{"compound": "Mg2PtAl3", "space_group": "P63/mmc", "method": "DFT-r2SCAN", "reflection dip wavelength λ_dip [nm]": 690, "reflectance at the local minimum of the reflection spectrum [%]": 57}
{"compound": "zirconium tantalum telluride (ZrTaTe4)", "space_group": "C2/m, no. 12", "method": "r²SCAN+rVV10", "reflection dip wavelength λ_dip [nm]": 520, "reflectance at the local minimum of the reflection spectrum [%]": 27}
{"compound": "neodymium gold antimonide (NdAuSb2)", "space_group": "P4/nmm, no. 129", "method": "r²SCAN+rVV10", "reflection dip wavelength λ_dip [nm]": 670, "reflectance at the local minimum of the reflection spectrum [%]": 52}
{"compound": "calcium iron ruthenium silicide (CaFeRuSi2)", "space_group": "I-4m2, no. 119", "method": "DFT-r2SCAN", "reflection dip wavelength λ_dip [nm]": 420, "reflectance at the local minimum of the reflection spectrum [%]": 43}
{"compound": "intermetallic Ca6Tl5Sn", "space_group": "Cmmm, no. 65", "method": "DFT-r2SCAN", "reflection dip wavelength λ_dip [nm]": 460, "reflectance at the local minimum of the reflection spectrum [%]": 45}
{"compound": "intermetallic V5RuGa2", "space_group": "P-4m2, no. 115", "method": "DFT-r2SCAN", "reflection dip wavelength λ_dip [nm]": 410, "reflectance at the local minimum of the reflection spectrum [%]": 56}
{"compound": "rhodium zinc boride (Rh2ZnB2)", "space_group": "I4/mmm, no. 139", "method": "DFT-r2SCAN", "reflection dip wavelength λ_dip [nm]": 690, "reflectance at the local minimum of the reflection spectrum [%]": 41}
{"compound": "La4RuCu3", "space_group": "P4/mmm", "method": "DFT-r2SCAN", "reflection dip wavelength λ_dip [nm]": 740, "reflectance at the local minimum of the reflection spectrum [%]": 48}
{"compound": "intermetallic Sc6RuBi2", "space_group": "P-62m, no. 189", "method": "DFT-r2SCAN", "reflection dip wavelength λ_dip [nm]": 600, "reflectance at the local minimum of the reflection spectrum [%]": 36}
{"compound": "Ba3InSb2O9", "space_group": "P-3m1, no. 164", "method": "DFT-r2SCAN", "reflection dip wavelength λ_dip [nm]": 530, "reflectance at the local minimum of the reflection spectrum [%]": 5}
{"compound": "La2PtTe", "space_group": "R3m", "method": "r²SCAN+rVV10", "reflection dip wavelength λ_dip [nm]": 620, "reflectance at the local minimum of the reflection spectrum [%]": 19}
{"compound": "intermetallic TiIrCuZn", "space_group": "I-4m2, no. 119", "method": "DFT-r2SCAN", "reflection dip wavelength λ_dip [nm]": 460, "reflectance at the local minimum of the reflection spectrum [%]": 51}
{"compound": "intermetallic Y3AgAl2", "space_group": "P4/mmm, no. 123", "method": "DFT-r2SCAN", "reflection dip wavelength λ_dip [nm]": 440, "reflectance at the local minimum of the reflection spectrum [%]": 54}
{"compound": "intermetallic TiV2Ni", "space_group": "P4mm, no. 99", "method": "DFT-r2SCAN", "reflection dip wavelength λ_dip [nm]": 440, "reflectance at the local minimum of the reflection spectrum [%]": 53}
{"compound": "zirconium nickel carbide (ZrNiC)", "space_group": "P-62m, no. 189", "method": "DFT-r2SCAN", "reflection dip wavelength λ_dip [nm]": 520, "reflectance at the local minimum of the reflection spectrum [%]": 41}
{"compound": "intermetallic CaY2Al", "space_group": "Immm, no. 71", "method": "DFT-r2SCAN", "reflection dip wavelength λ_dip [nm]": 540, "reflectance at the local minimum of the reflection spectrum [%]": 48}
{"compound": "TiCu2Si2", "space_group": "I4/mmm", "method": "DFT-r2SCAN", "reflection dip wavelength λ_dip [nm]": 520, "reflectance at the local minimum of the reflection spectrum [%]": 49}
{"compound": "Ti3NiRhIrGa3", "space_group": "P-6, no. 174", "method": "DFT-r2SCAN", "reflection dip wavelength λ_dip [nm]": 410, "reflectance at the local minimum of the reflection spectrum [%]": 51}
{"compound": "fcc NpH2", "method": "DFT-r2SCAN", "reflection dip wavelength λ_dip [nm]": 720, "reflectance at the local minimum of the reflection spectrum [%]": 32}
{"compound": "lanthanum nitride (La2N)", "space_group": "P-3m1, no. 164", "method": "r²SCAN+rVV10", "reflection dip wavelength λ_dip [nm]": 450, "reflectance at the local minimum of the reflection spectrum [%]": 16}
{"compound": "intermetallic Cu5Zn3", "space_group": "P4/mmm, no. 123", "method": "DFT-r2SCAN", "reflection dip wavelength λ_dip [nm]": 400, "reflectance at the local minimum of the reflection spectrum [%]": 31}
{"compound": "rubidium actinium tantalum oxide (Rb2AcTa2O7)", "space_group": "I4/mmm, no. 139", "method": "DFT-r2SCAN", "reflection dip wavelength λ_dip [nm]": 630, "reflectance at the local minimum of the reflection spectrum [%]": 5}
{"compound": "barium manganese sulfide (Ba2MnS4)", "space_group": "I4/mmm, no. 139", "method": "r²SCAN+rVV10", "reflection dip wavelength λ_dip [nm]": 740, "reflectance at the local minimum of the reflection spectrum [%]": 21}
{"compound": "intermetallic Zn2Al7", "space_group": "P-31m, no. 162", "method": "DFT-r2SCAN", "reflection dip wavelength λ_dip [nm]": 720, "reflectance at the local minimum of the reflection spectrum [%]": 84}
{"compound": "strontium palladium antimonide (SrPdSb)", "space_group": "P-6m2, no. 187", "method": "r²SCAN+rVV10", "reflection dip wavelength λ_dip [nm]": 740, "reflectance at the local minimum of the reflection spectrum [%]": 17}
{"compound": "intermetallic SrAg", "space_group": "Pnma, no. 62", "method": "DFT-r2SCAN", "reflection dip wavelength λ_dip [nm]": 520, "reflectance at the local minimum of the reflection spectrum [%]": 59}
{"compound": "intermetallic Mg2Ga5", "space_group": "I4/mmm, no. 139", "method": "DFT-r2SCAN", "reflection dip wavelength λ_dip [nm]": 720, "reflectance at the local minimum of the reflection spectrum [%]": 61}
{"compound": "intermetallic Sc4PdPt2Zn", "space_group": "R-3m, no. 166", "method": "DFT-r2SCAN", "reflection dip wavelength λ_dip [nm]": 450, "reflectance at the local minimum of the reflection spectrum [%]": 24}
{"compound": "intermetallic Pd2AuSn4", "space_group": "R-3m, no. 166", "method": "DFT-r2SCAN", "reflection dip wavelength λ_dip [nm]": 650, "reflectance at the local minimum of the reflection spectrum [%]": 60}
{"compound": "lanthanum zinc germanide (La3Zn2Ge4)", "space_group": "C2/m, no. 12", "method": "DFT-r2SCAN", "reflection dip wavelength λ_dip [nm]": 460, "reflectance at the local minimum of the reflection spectrum [%]": 42}
{"compound": "intermetallic MnFeIrGa", "space_group": "F-43m, no. 216", "method": "DFT-r2SCAN", "reflection dip wavelength λ_dip [nm]": 510, "reflectance at the local minimum of the reflection spectrum [%]": 48}
{"compound": "strontium rhodium zinc germanide (SrRhZnGe2)", "space_group": "I-4m2, no. 119", "method": "DFT-r2SCAN", "reflection dip wavelength λ_dip [nm]": 660, "reflectance at the local minimum of the reflection spectrum [%]": 30}